* a-InGaZnO4, Ga atom (bonded to 4 O; 3.80 Å from the defect) at an O vacancy (charge 0; the missing O was bonded to 3 In and 1 Ga; nearest metals In at 1.5 Å, In at 2.1 Å, Ga at 2.5 Å, In at 2.8 Å and Ga at 3.5 Å): HSE06 on r2SCAN geometries (remark: such values missed their lab check; a learned potential made the glass) C_Q(⁷¹Ga) 10.9 MHz